Task: estimate the r2SCAN meta-GGA result for Tl2VO2(AsO4) (#26).
Answer: ΔHf -1.66 eV per atom